First-principles data

Compound; Symmetry; Functional; Field gradient Vzz (Ca) [×10²¹ V/m²]; Field gradient's asymmetry (Ca); Quadrupole coupling size (Ca) [MHz]; Highest NQR line (Ca) [MHz]; Field gradient Vzz (Se) [×10²¹ V/m²]; Field gradient's asymmetry (Se)
tetragonal CaAl2Se4; P4/nbm, No. 125; r²SCAN+rVV10; 1.00; 0.00; 0.991; 0.212; -11.6; 0.57